First-principles data

Crystal & Symmetry & System & Method & Remark & Result \\
\hline
Ca$_{3}$SiO & Imma & Ta at the Ca position (10-fold site), 1/18 substitution & GAM & doubtful: the moment doesn't fit the electron count, so bands are partly filled on this k-mesh & total spin magnetic moment of the cell 2.378 μB; largest on-site spin moment 1.215 μB \\
ZrGe5N8 & I-4 & neutral Ge vacancy (site 2 of 2), 28-atom cell & r²SCAN & doubtful: the cell, or its vacuum, may be too small for this result & total spin magnetic moment of the cell 2 μB; largest on-site spin moment 0.624 μB \\
MgCu2P2O8 & P1 & neutral Cu vacancy (site 2 of 2), 26-atom cell & AM05 & - & total spin magnetic moment of the cell 1 μB; largest on-site spin moment 0.559 μB \\
majindeite (Mg$_{2}$Mo$_{3}$O$_{8}$) & - & vanadium at the Mo position, 1/6 substitution & r2SCAN+D3(BJ) & - & total spin magnetic moment of the cell 1 μB; largest on-site spin moment 0.636 μB \\
YInGa$_{4}$N$_{6}$ & Cm & C at the N position (site 3 of 4), 5.56% C substitution & GGA-PBEsol & doubtful & total spin magnetic moment of the cell 0.999 μB; largest on-site spin moment 0.293 μB \\
GeSiN2O & Cc & Ga substituting for Si, 16.7% Ga & BLYP & - & total spin magnetic moment of the cell 1 μB; largest on-site spin moment 0.164 μB \\
SnCl$_{2}$ & C2/m & neutral Cl vacancy (site 2 of 3), 27-atom host supercell & r²SCAN & - & total spin magnetic moment of the cell 1 μB; largest on-site spin moment 0.256 μB \\
stannite Cu$_{2}$CdSnS$_{4}$ & - & As at the Cd position, 1/4 substitution & WC & doubtful & total spin magnetic moment of the cell 0.182 μB; largest on-site spin moment 0.024 μB \\
CuAl$_{3}$As$_{2}$Se$_{2}$ & P$\bar{4}$m2 & S at the As position, 1/8 substitution & MS0 & doubtful & total spin magnetic moment of the cell 0.480 μB; largest on-site spin moment 0.016 μB \\
RbSr$_{2}$O$_{6}$I & R$\bar{3}$ & Te at the I position, 1/4 substitution & HLE17 & - & total spin magnetic moment of the cell 1.012 μB; largest on-site spin moment 0.148 μB \\
Mg$_{3}$N$_{2}$ & Ia$\bar{3}$ & Cr at the Mg position, 1/24 substitution & GGA-PBEsol & - & total spin magnetic moment of the cell 3.926 μB; largest on-site spin moment 2.692 μB \\
CaF$_{2}$ & Fm$\bar{3}$m & Nb at the Ca position, 12.5% Nb substitution & DFT-LDA & doubtful: a missing or small moment may come from starting with too little spin, or none & total spin magnetic moment of the cell 1 μB; largest on-site spin moment 0.542 μB \\
Sc$_{3}$AlO$_{6}$ & C2/m & Ti at the Sc position (5-fold site), 1/12 substitution & r²SCAN & - & total spin magnetic moment of the cell 1 μB; largest on-site spin moment 0.709 μB \\
ZnO & Pbca & neutral Zn vacancy, 32-atom host supercell & r²SCAN & - & total spin magnetic moment of the cell 1.92 μB; largest on-site spin moment 0.283 μB \\
La$_{2}$FeAlO$_{6}$ & R$\bar{3}$ & neutral Al on the Fe site, 40-atom host supercell & BEEF-vdW & not the ground state & total spin magnetic moment of the cell 15 μB; largest on-site spin moment 3.973 μB \\
In$_{2}$Si$_{2}$O$_{7}$ & C2/m & Ag at the In position, 1/6 substitution & LDA+U & - & total spin magnetic moment of the cell 2 μB; largest on-site spin moment 0.731 μB \\
CsCr5Se8 & C2/m & neutral Cr interstitial, 28-atom cell & M06-2X & - & total spin magnetic moment of the cell 36 μB; largest on-site spin moment 3.794 μB \\
wurtzite-derived Mg$_{2}$PN$_{3}$ & - & Ga at the P position, 1/6 substitution & DFT-LDA & doubtful: the moment doesn't fit the electron count, so bands are partly filled on this k-mesh & total spin magnetic moment of the cell 1.337 μB; largest on-site spin moment 0.191 μB \\
Na$_{3}$NbS$_{2}$Se$_{2}$ & Fmm2 & neutral Nb vacancy, 32-atom host supercell & r²SCAN & - & total spin magnetic moment of the cell 1 μB; largest on-site spin moment 0.402 μB \\
SnS$_{2}$ & I4$_{1}$/amd & Ge at the S position, 1/16 substitution & DFT-LDA & doubtful & total spin magnetic moment of the cell 0.001 μB \\
HfZr2SSe5 & P3m1 & As substituting for Se (site 3 of 5), 1 in 20 & r2SCAN+D3(BJ) & doubtful & total spin magnetic moment of the cell 0.335 μB; largest on-site spin moment 0.057 μB \\
Zn2Cr3AlSe8 & R-3m & neutral Cu interstitial, 28-atom cell & AK13 & - & total spin magnetic moment of the cell 19 μB; largest on-site spin moment 3.397 μB \\
Na$_{2}$YTlBr$_{6}$ & R3 & Pb at the Tl position, 1/4 substitution & optB88-vdW & - & total spin magnetic moment of the cell 0.999 μB; largest on-site spin moment 0.325 μB \\
Te$_{4}$O$_{9}$ & R$\bar{3}$ & Pt at the Te position (6-fold site), 1/8 substitution & r²SCAN & - & total spin magnetic moment of the cell 2 μB; largest on-site spin moment 0.550 μB \\
Rb2NaCrCl6 & Fm-3m & Zn substituting for Cr, 1 in 4 & GGA-PBEsol & - & total spin magnetic moment of the cell 8 μB; largest on-site spin moment 2.575 μB \\
Ca$_{2}$CdI$_{6}$ & P$\bar{3}$1m & neutral Ca self-interstitial, 27-atom host supercell & MGGAC & doubtful: the moment doesn't fit the electron count, so bands are partly filled on this k-mesh & total spin magnetic moment of the cell 1.456 μB; largest on-site spin moment 0.174 μB \\
Hf5S8Se2 & - & neutral Se vacancy in a sheet, 30-atom cell & r2SCAN+D3(BJ) & doubtful: the moment doesn't fit the electron count, so bands are partly filled on this k-mesh & total spin magnetic moment of the cell 0.667 μB; largest on-site spin moment 0.197 μB \\
ordered Ba$_{0.5}$Ca$_{0.5}$O & Pnma & Y at the Ba position, 1/8 substitution & BLYP & doubtful: the moment doesn't fit the electron count, so bands are partly filled on this k-mesh & total spin magnetic moment of the cell 0.778 μB; largest on-site spin moment 0.138 μB \\
ilmenite-type ZnSiO3 & R-3 & Au substituting for Si, 1 in 8 & OFR2 & - & total spin magnetic moment of the cell 0.999 μB; largest on-site spin moment 0.339 μB \\
Zn$_{2}$Ti$_{3}$O$_{8}$ & C2/m & neutral interstitial Li, 26-atom host supercell & r2SCAN+D3(BJ) & - & total spin magnetic moment of the cell 1 μB; largest on-site spin moment 0.175 μB \\
scheelite LuVO$_{4}$ & - & Ta at the Lu position, 1/4 substitution & GGA-PBEsol & - & total spin magnetic moment of the cell 1.997 μB; largest on-site spin moment 0.606 μB \\
CuK4O2RbSe & P4/mmm & barium-on-rubidium substitution, site fraction 1/4 & r²SCAN & doubtful & total spin magnetic moment of the cell 0.253 μB; largest on-site spin moment 0.003 μB \\